TiN(001)/a-HfO2/TiN(001) MIM structure, Ti atom (bonded to 1 O at 2.01 Å and 5 N at 2.05 to 2.14 Å; bonded to the added O; in the electrode's outer plane) at interstitial O (1.9 Å into the amorphous HfO2 from the electrode's outer plane) in a stack by PBEsol ΔSCF on r2SCAN geometries (remark: atoms' shifts narrowly missed their lab check; one small model of the interface; the stack has a lower, rebuilt form; includes a wider rearrangement of the stack; atoms move off their sites) => Ti 2p core-level shift relative to the same atom in the defect-free structure 0.10 eV, Ti 2p chemical shift due to initial-state effects, relative to the same atom in the defect-free system 0.09 eV, final-state term of ΔEB(Ti 2p) relative to the same atom in the defect-free model 0.01 eV
monoclinic HfO2 (P21/c), Ti on Hf's site next to Y on Hf's site, charge -1, atom: Ti with 7 O at 1.82 to 2.47 Å, part of the defect by r2SCAN ΔSCF (remark: such values missed their lab check, which had only other elements) => Ti 2p binding energy minus that of titanium substituting for hafnium in charge state 0 -0.27 eV, initial-state Ti 2p binding-energy shift with respect to the Ti_Hf defect with charge 0 -0.37 eV, core-hole screening contribution to the Ti 2p binding-energy shift with respect to substitutional Ti_Hf with charge 0 0.10 eV